Simulation summary

SnGeTeSe [R3m] by HSE06 with spin-orbit coupling => calculated band gap 0.5 eV
Na2W2O5N [P4/mmm] by r2SCAN => width of the clear window above the lowest plasmon 0.89 eV, width of the hyperbolic range of photon energy 0.22 eV, chroma C* 30, lightness L* 35, redness a* 15, yellowness b* -26
ordered BaSr0.5Ca0.5InSbO6 [P1, triclinic], wavelength: 266, thickness: 1200, diameter: 40, bias: 3, gap: HSE06, bands: semilocal by AMSET (on r²SCAN's bands) => mobility of electrons in the photodiode 64.1 cm²/(V s), mobility of holes in the photodiode 3.1 cm²/(V s)
tetragonal WSi2 [I4/mmm], (110) surface by r2SCAN => work function 4.2 eV; vs expt.: WSi2 (I4/mmm): work function = 4.62 eV
barium strontium ruthenium hydride (BaSrRuH6) [F-43m, cubic] by r2SCAN => volume 13 Å³/atom
intermetallic Ca2InPb [Fm-3m, cubic] by r2SCAN => calculated band gap 0.0 eV
nickel telluride (Ni5Te4) [Pmm2, orthorhombic] by r2SCAN => calculated band gap 0.0 eV
Na9RhSi6O18 [Pc, monoclinic] by r²SCAN+rVV10 => volume 11 Å³/atom
InSiAsO6 [P4_2nm, tetragonal] by HSE06 => calculated least direct gap 3.20 eV, calculated band gap with spin-orbit coupling 3.20 eV, density 5.99 g/cm³, energy above competing phases 255 meV/atom
La4ScGaAl2O12 [R-3] by r2SCAN => volume 12 Å³/atom
hafnium iridium hydride (HfIr3H) [P4mm, tetragonal] by r2SCAN => density 19.74 g/cm³, cohesive energy 6.65 eV/atom, states at Fermi level 0.243 per eV per atom
TiS2 [Cmce], temperature: 600, bands: hse06, doping: 21 by Boltzmann transport in two models of scattering (r²SCAN's bands fitted to HSE06's, with spin-orbit coupling) => two-signed Seebeck coefficient at 600 K 0.0 μV/K